Q: What does DFT-HSE06 give for the (0001) surface of Mn2Ga2Si (P-3m1) (14.9 Å film) (remark: doubtful: it includes the strain energy of another functional's geometry)?
A: The γ<sub>surf</sub> is 1.05 J/m^2.

Task: estimate the DFT-HSE06 result for the (001) facet of scheelite-type ScVO<sub>4</sub> (5.3-Å-thick slab).
Answer: γ<sub>surf</sub> 0.47 J/m^2

Task: estimate the MACE-MPA-0 (machine-learned potential) result for the (0001) facet of intermetallic Ta<sub>2</sub>W<sub>5</sub> (R-3m) (6.4-Å-thick slab).
Answer: γ<sub>surf</sub> 3.72 J/m^2

Q: What does BEEF-vdW give for the (11-20) facet of zirconium gold gallium nitride (Zr<sub>4</sub>AuGaN<sub>2</sub>) (P-6m2) (8.1-Å-thick slab) (remark: doubtful: it includes the strain energy of another functional's geometry)?
A: The γ<sub>surf</sub> is 1.72 J/m^2.

Task: estimate the mBEEF result for the (10-10) facet of intermetallic PtAgBi<sub>2</sub> (P-3m1) (7.7-Å-thick slab) (remark: doubtful: it includes the strain energy of another functional's geometry).
Answer: γ<sub>surf</sub> 0.55 J/m^2

Q: What does PET-OMat-S (machine-learned potential) give for the (001) facet of intermetallic NbGa (I4<sub>1</sub>/amd) (14.8-Å-thick slab)?
A: The γ<sub>surf</sub> is 1.95 J/m^2.

Task: estimate the DFT-PBEsol result for the (100) facet of intermetallic ScHfSn (P4/nmm) (10.5-Å-thick slab).
Answer: γ<sub>surf</sub> 1.70 J/m^2

Q: What does DFT-PBEsol give for the (11-20) facet of intermetallic Mg<sub>2</sub>LaAu<sub>4</sub>Zn (R-3m) (9.0-Å-thick slab)?
A: The γ<sub>surf</sub> is 1.00 J/m^2.

Task: estimate the r2SCAN+SOC result for the (110) facet of CsCl-type VTc (6.3-Å-thick slab).
Answer: γ<sub>surf</sub> 3.27 J/m^2

Task: estimate the DFT-r2SCAN result for the (100) facet of potassium copper oxide (KCuO<sub>2</sub>) (Cmcm) (6.7-Å-thick slab).
Answer: γ<sub>surf</sub> 0.31 J/m^2

Q: What does rSCAN give for the (010) facet of magnesium yttrium telluride (MgY<sub>2</sub>Te<sub>4</sub>) (C2/m) (10.6-Å-thick slab) (remark: doubtful: it includes the strain energy of another functional's geometry)?
A: The γ<sub>surf</sub> is 0.52 J/m^2.

Q: What does r2SCAN+SOC give for the (100) facet of Ba<sub>3</sub>SiCl<sub>2</sub> (Immm) (7.0-Å-thick slab) (remark: doubtful: it includes the strain energy of another functional's geometry)?
A: The γ<sub>surf</sub> is 0.56 J/m^2.

Task: estimate the HISS result for the (101) facet of intermetallic Fe<sub>3</sub>Pt<sub>2</sub>Pd (P4/mmm) (10.4-Å-thick slab) (remark: doubtful: it includes the strain energy of another functional's geometry).
Answer: γ<sub>surf</sub> 1.81 J/m^2

Task: estimate the PET-OMAD-S (machine-learned potential) result for the (110) facet of intermetallic Sc<sub>5</sub>Ir<sub>4</sub>Pd (P4/mmm) (6.7-Å-thick slab).
Answer: γ<sub>surf</sub> 1.82 J/m^2

Q: What does DFT-HSE06 give for the (001) facet of rubidium silver sulfide (RbAgS<sub>3</sub>) (C2/c) (14.0-Å-thick slab)?
A: The γ<sub>surf</sub> is 0.08 J/m^2.

Q: What does PET-OMAD-S+D3(BJ) (machine-learned potential) give for the (11-20) facet of In<sub>3</sub>Ga<sub>2</sub>P<sub>2</sub>Sb<sub>3</sub> (R3m) (6.5-Å-thick slab)?
A: The γ<sub>surf</sub> is 0.71 J/m^2.

Task: estimate the DFT-HSE06 result for the (100) surface of VHfTaO6 (P42nm) (4.7 Å film).
Answer: γ<sub>surf</sub> 1.21 J/m^2

Q: What does DFT-PBEsol give for the (111) surface of PuRh3 (Pm-3m) (9.1 Å film)?
A: The γ<sub>surf</sub> is 2.11 J/m^2.

Task: estimate the DFT-r2SCAN result for the (100) facet of Cu<sub>2</sub>NiAsS<sub>4</sub> (I-42m) (10.4-Å-thick slab).
Answer: γ<sub>surf</sub> 0.55 J/m^2

Task: estimate the DFT-HSE06 result for the (110) facet of intermetallic Ba<sub>4</sub>MgIn (P4/mmm) (9.0-Å-thick slab) (remark: doubtful: it includes the strain energy of another functional's geometry).
Answer: γ<sub>surf</sub> 0.38 J/m^2

Q: What does DFT-r2SCAN give for the (110) surface of ZrGeO4 (I41/amd) (7.1 Å film)?
A: The γ<sub>surf</sub> is 1.28 J/m^2.

Task: estimate the DFT-PBEsol result for the (111) facet of palladium zinc boride (Pd<sub>6</sub>Zn<sub>2</sub>B) (Fm-3m) (9.1-Å-thick slab).
Answer: γ<sub>surf</sub> 1.54 J/m^2

Q: What does DFT-r2SCAN give for the (101) surface of Nb4NiAs (P4/mcc) (5.8 Å film)?
A: The γ<sub>surf</sub> is 2.13 J/m^2.

Task: estimate the DFT-PBEsol result for the (110) facet of intermetallic V<sub>5</sub>Al<sub>4</sub> (I4/mmm) (6.1-Å-thick slab).
Answer: γ<sub>surf</sub> 1.85 J/m^2

Q: What does PET-MAD-S 1.6 (machine-learned potential) give for the (110) surface of MgIr4 (I4/m) (17.2 Å film)?
A: The γ<sub>surf</sub> is 2.98 J/m^2.

Task: estimate the WC result for the (010) surface of Ag2CdSiS3Se (Cm) (15.7 Å film) (remark: doubtful: it includes the strain energy of another functional's geometry).
Answer: γ<sub>surf</sub> 0.45 J/m^2

Q: What does PBEsol+D3(BJ) give for the (100) facet of intermetallic BaGaAl (P4/nmm) (8.9-Å-thick slab) (remark: doubtful: it includes the strain energy of another functional's geometry)?
A: The γ<sub>surf</sub> is 1.07 J/m^2.

Task: estimate the DFT-HSE06 result for the (100) facet of BaSO<sub>4</sub> (Pnma) (4.4-Å-thick slab).
Answer: γ<sub>surf</sub> 0.36 J/m^2

Task: estimate the PET-OMat-S (machine-learned potential) result for the (110) surface of Ti4Mo (I4/m) (10.1 Å film).
Answer: γ<sub>surf</sub> 1.57 J/m^2

Task: estimate the r2SCAN+rVV10+SOC result for the (010) surface of NaLiZnSe2 (C2/m) (8.1 Å film) (remark: doubtful: it includes the strain energy of another functional's geometry).
Answer: γ<sub>surf</sub> 0.58 J/m^2

Q: What does HSE12 give for the (010) facet of Ga<sub>3</sub>PAs<sub>2</sub> (Cmc2<sub>1</sub>) (10.2-Å-thick slab) (remark: doubtful: it includes the strain energy of another functional's geometry)?
A: The γ<sub>surf</sub> is 0.61 J/m^2.

Q: What does DFT-r2SCAN give for the (100) surface of In2Ga2S3Se3 (C2) (19.0 Å film) (remark: doubtful: it includes the strain energy of another functional's geometry)?
A: The γ<sub>surf</sub> is 0.34 J/m^2.